crystal  case  theory  remark  result
methyl-terminated amorphous SiO₂ with residual OH (2.8 Si-CH₃ and 1.4 OH per nm²), a model of SiOCH  reaction O-H* + Ru(tmm)(CO)3 → O-Ru(CO)3(tmm·H)* (Ru(tmm)(CO)3 = tricarbonyl(trimethylenemethane)ruthenium) at a full inhibitor layer of 1,3-diisopropylimidazol-2-ylidene (bound by IiPr + H* → C9H17N2*; 0.7 per nm²), supercell area of 1.45 nm²  r2SCAN+rVV10  one patch of a glass that a learned potential made; the slab may have a lower form  reacting H-C distance at the transition state 1.51 Å; reacting Ru-O distance at the transition state 2.35 Å; reacting O-H distance at the transition state 1.16 Å; reacting Ru-C distance at the transition state 3.27 Å
amorphous HfO2 with 6.7 OH per nm²  reaction O-H* + HfCpCl3 → O-HfCl3* + CpH (HfCpCl3 = trichloro(cyclopentadienyl)hafnium) at a full inhibitor layer of aniline (bound by aniline + OH* → C6H6N* + H2O; 4.2 per nm²), less one molecule per cell,, 1.19 nm² cell  r2SCAN+rVV10  one patch of a glass that a learned potential made  reacting H-C distance at the transition state 1.32 Å; reacting Hf-O distance at the transition state 2.00 Å; reacting O-H distance at the transition state 1.35 Å; reacting Hf-C distance at the transition state (shortest of 5) 2.58 Å; reacting Hf-C distance at the transition state (longest of 5) 3.49 Å